Simulation summary

## wz-AlN with Hf and compensating vacancies on 6.25% and 2.08% of the cation lattice sites, respectively, (0001) thin film under +1% biaxial strain, one quasirandom Al44Hf3N48 supercell, monodomain state
DFT-LDA results
remark: the same calculation in r2SCAN+rVV10 missed its lab check
effective d33 of a film clamped by its substrate, along the film normal: 7.70 pm/V

## polar orthorhombic ZrO2 with Ti substituting for 12.5% of the cations, σ = 0, Zr28Ti4O64 SQS (one configuration), monodomain, direction 1 = longest axis, direction 3 = +P defined from the fluorite structure
r2SCAN+rVV10 results
remark: not checked against measurements
d33,f (clamped film, along c): -8.62 pm/V

## wurtzite-structure AlN containing 16.7 at.% zinc and 16.7 at.% zirconium relative to total cations, (0001) thin film under -3% biaxial strain, one quasirandom Al32Zn8Zr8N48 supercell, monodomain state
DFT (PBEsol) results
remark: the same calculation in r2SCAN+rVV10 missed its lab check
effective d33 of a film clamped by its substrate, along the film normal: 4.76 pm/V

## B-substituted wurtzite Al0.67Sc0.33N (8.33% cation-site substitution), (0001) thin film under -1% biaxial strain, one quasirandom Al28Sc16B4N48 supercell, monodomain state
r2SCAN+rVV10 results
remark: this method missed its lab check
effective d33 of a film clamped by its substrate, along the film normal: 8.40 pm/V

## neodymium-doped ZrO2 in the polar Pca2_1 phase, Nd on 6.25% of cation sites with compensating V_O on 1.56% of O sites, (001)-oriented film, ε = +2% (biaxial), one Zr30Nd2O63 special quasirandom structure, monodomain, x1 along the long cell axis, x3 along P referenced to fluorite
DFT-LDA results
remark: not checked against measurements
effective d33 of a film clamped by its substrate, along the film normal: -7.19 pm/V

## polar Pca2₁ orthorhombic Hf0.5Zr0.5O2, (001)-oriented film, ε = 0% (biaxial), one Hf16Zr16O64 special quasirandom structure, monodomain, x1 along the long cell axis, x3 along P referenced to fluorite
DFT (PBEsol) results
remark: not checked against measurements
effective d33 of a film clamped by its substrate, along the film normal: -3.83 pm/V

## Ga-substituted wurtzite Al0.75Sc0.25N (16.7% cation-site substitution), (0001) thin film under -1% biaxial strain, one quasirandom Al28Sc12Ga8N48 supercell, monodomain state
DFT (PBEsol) results
remark: the same calculation in r2SCAN+rVV10 missed its lab check
effective d33 of a film clamped by its substrate, along the film normal: 6.74 pm/V

## barium-doped ZrO2 in the polar Pca2_1 phase, Ba on 3.12% of cation sites with compensating V_O on 1.56% of O sites, (111)-oriented film, ε = -2% (biaxial), one Zr31BaO63 special quasirandom structure, monodomain, x1 along the long cell axis, x3 along P referenced to fluorite
r2SCAN meta-GGA results
remark: not checked against measurements
effective d33 of a film clamped by its substrate, along the film normal: -4.72 pm/V

## beryllium-doped HfO2 in the polar Pca2_1 phase, Be on 3.12% of cation sites with compensating V_O on 1.56% of O sites, (111)-oriented film, ε = 0% (biaxial), one Hf31BeO63 special quasirandom structure, monodomain, x1 along the long cell axis, x3 along P referenced to fluorite
r2SCAN meta-GGA results
remark: not checked against measurements
effective d33 of a film clamped by its substrate, along the film normal: -1.83 pm/V

## Lu-substituted wurtzite AlN (8.33% cation-site substitution), (0001) thin film under +3% biaxial strain, one quasirandom Al44Lu4N48 supercell, monodomain state
r2SCAN+rVV10 results
remark: this method missed its lab check
effective d33 of a film clamped by its substrate, along the film normal: 9.40 pm/V

## yttrium-doped HfO2 in the polar Pca2_1 phase, Y on 6.25% of cation sites with compensating V_O on 1.56% of O sites, (001)-oriented film, ε = -2% (biaxial), one Hf30Y2O63 special quasirandom structure, monodomain, x1 along the long cell axis, x3 along P referenced to fluorite
r2SCAN meta-GGA results
remark: not checked against measurements
effective d33 of a film clamped by its substrate, along the film normal: -1.56 pm/V

## calcium-doped ZrO2 in the polar Pca2_1 phase, Ca on 3.12% of cation sites with compensating V_O on 1.56% of O sites, (111)-oriented film, ε = +1% (biaxial), one Zr31CaO63 special quasirandom structure, monodomain, x1 along the long cell axis, x3 along P referenced to fluorite
r2SCAN+rVV10 results
remark: not checked against measurements
effective d33 of a film clamped by its substrate, along the film normal: -1.35 pm/V

## wurtzite-structure AlN containing 16.7 at.% magnesium and 16.7 at.% silicon relative to total cations, (0001) thin film under 0% biaxial strain, one quasirandom Al32Mg8Si8N48 supercell, monodomain state
DFT-LDA results
remark: the same calculation in r2SCAN+rVV10 missed its lab check
effective d33 of a film clamped by its substrate, along the film normal: 4.71 pm/V

## Y-substituted wurtzite Al0.67Sc0.33N (8.33% cation-site substitution), (0001) thin film under +1% biaxial strain, one quasirandom Al28Sc16Y4N48 supercell, monodomain state
DFT-LDA results
remark: the same calculation in r2SCAN+rVV10 missed its lab check
effective d33 of a film clamped by its substrate, along the film normal: 21.79 pm/V

## magnesium-doped ZrO2 in the polar Pca2_1 phase, Mg on 3.12% of cation sites with compensating V_O on 1.56% of O sites, (111)-oriented film, ε = +3% (biaxial), one Zr31MgO63 special quasirandom structure, monodomain, x1 along the long cell axis, x3 along P referenced to fluorite
DFT (PBEsol) results
remark: not checked against measurements; the polar phase is strongly distorted
effective d33 of a film clamped by its substrate, along the film normal: 7.52 pm/V

## AlN (wurtzite, P6_3mc), (0001) film, equibiaxial in-plane strain -1%, uniformly polarized single domain
r2SCAN meta-GGA results
remark: not checked against measurements
effective d33 of a film clamped by its substrate, along the film normal: 3.13 pm/V

## wurtzite-structure AlN containing 25 at.% magnesium and 12.5 at.% tantalum relative to total cations, (0001) thin film under +2% biaxial strain, one quasirandom Al30Mg12Ta6N48 supercell, monodomain state
DFT-LDA results
remark: the same calculation in r2SCAN+rVV10 missed its lab check
effective d33 of a film clamped by its substrate, along the film normal: 22.08 pm/V

## wurtzite GaN with Gd on 16.7% of the cation sites, (0001) film at 0% biaxial strain, one quasi-random Ga40Gd8N48 cell, single domain
DFT-LDA results
remark: the same calculation in r2SCAN+rVV10 missed its lab check
effective d33 of a film clamped by its substrate, along the film normal: 4.41 pm/V

## Sc-substituted wurtzite AlN (41.7% cation-site substitution), (0001) thin film under -1% biaxial strain, one quasirandom Al28Sc20N48 supercell, monodomain state
r2SCAN+rVV10 results
remark: not checked against measurements; functionals disagree widely
effective d33 of a film clamped by its substrate, along the film normal: 12.30 pm/V

## polar orthorhombic (Pca21) Hf0.5Zr0.5O2 with Mg on 3.12% of the cation sites and compensating vacancies on 1.56% of the O sites, (001) film at 0% biaxial strain, one quasi-random Zr16Hf15MgO63 cell, single domain, axis 1 the long one and 3 along the polarization as counted from fluorite
DFT (PBEsol) results
remark: not checked against measurements
effective d33 of a film clamped by its substrate, along the film normal: -3.40 pm/V

## wurtzite-structure AlN containing 16.7 at.% magnesium and 16.7 at.% zirconium relative to total cations, (0001) thin film under -1% biaxial strain, one quasirandom Al32Mg8Zr8N48 supercell, monodomain state
DFT (PBEsol) results
remark: the same calculation in r2SCAN+rVV10 missed its lab check
effective d33 of a film clamped by its substrate, along the film normal: 9.27 pm/V

## polar orthorhombic HfO2 with Ce substituting for 6.25% of the cations, (111)-oriented film, ε = +1% (biaxial), one Hf30Ce2O64 special quasirandom structure, monodomain, x1 along the long cell axis, x3 along P referenced to fluorite
DFT-LDA results
remark: not checked against measurements
effective d33 of a film clamped by its substrate, along the film normal: -1.41 pm/V

## Lu-substituted wurtzite AlN (33.3% cation-site substitution), (0001) thin film under +1% biaxial strain, one quasirandom Al32Lu16N48 supercell, monodomain state
DFT (PBEsol) results
remark: the same calculation in r2SCAN+rVV10 missed its lab check
effective d33 of a film clamped by its substrate, along the film normal: 13.38 pm/V

## wurtzite AlN with In on 33.3% of the cation sites, (0001) film at -3% biaxial strain, one quasi-random Al32In16N48 cell, single domain
DFT (PBEsol) results
remark: the same calculation in r2SCAN+rVV10 missed its lab check
effective d33 of a film clamped by its substrate, along the film normal: 2.24 pm/V

## polar orthorhombic (Pca21) Hf0.5Zr0.5O2 with Ce on 6.25% of the cation sites, (111) film at -2% biaxial strain, one quasi-random Hf15Zr15Ce2O64 cell, single domain, axis 1 the long one and 3 along the polarization as counted from fluorite
r2SCAN meta-GGA results
remark: not checked against measurements
effective d33 of a film clamped by its substrate, along the film normal: -4.18 pm/V

## polar orthorhombic HfO2 with Si substituting for 6.25% of the cations, (001)-oriented film, ε = 0% (biaxial), one Hf30Si2O64 special quasirandom structure, monodomain, x1 along the long cell axis, x3 along P referenced to fluorite
r2SCAN+rVV10 results
remark: not checked against measurements
effective d33 of a film clamped by its substrate, along the film normal: -4.91 pm/V

## Ca-substituted wurtzite ZnO (25% cation-site substitution), (0001) thin film under 0% biaxial strain, one quasirandom Zn36Ca12O48 supercell, monodomain state
DFT-LDA results
remark: the same calculation in r2SCAN+rVV10 missed its lab check
effective d33 of a film clamped by its substrate, along the film normal: 12.85 pm/V

## Y-substituted wurtzite AlN (16.7% cation-site substitution), (0001) thin film under +2% biaxial strain, one quasirandom Al40Y8N48 supercell, monodomain state
DFT (PBEsol) results
remark: the same calculation in r2SCAN+rVV10 missed its lab check
effective d33 of a film clamped by its substrate, along the film normal: 10.03 pm/V

## wurtzite AlN with Ca on 16.7% of the cation sites and Zr on 16.7% of the cation sites, (0001) film at -3% biaxial strain, one quasi-random Al32Ca8Zr8N48 cell, single domain
DFT (PBEsol) results
remark: the same calculation in r2SCAN+rVV10 missed its lab check
effective d33 of a film clamped by its substrate, along the film normal: 4.32 pm/V

## polar orthorhombic (Pca21) HfO2 with Al on 12.5% of the cation sites and compensating vacancies on 3.12% of the O sites, with the dopants filling adjacent cation planes in turn, normal to the polar phase's a axis, stress-free, Hf28Al4O62 cell, single domain, axis 1 the long one and 3 along the polarization as counted from fluorite
DFT (PBEsol) results
remark: not checked against measurements
d33,f (clamped film, along c): -6.68 pm/V

## Mg-substituted wurtzite ZnO (33.3% cation-site substitution), (0001) thin film under +3% biaxial strain, one quasirandom Zn32Mg16O48 supercell, monodomain state
r2SCAN+rVV10 results
remark: this method missed its lab check
effective d33 of a film clamped by its substrate, along the film normal: 19.41 pm/V

## strontium-doped ZrO2 in the polar Pca2_1 phase, Sr on 3.12% of cation sites with compensating V_O on 1.56% of O sites, (001)-oriented film, ε = -3% (biaxial), one Zr31SrO63 special quasirandom structure, monodomain, x1 along the long cell axis, x3 along P referenced to fluorite
DFT (PBEsol) results
remark: not checked against measurements; functionals disagree widely
effective d33 of a film clamped by its substrate, along the film normal: -1.67 pm/V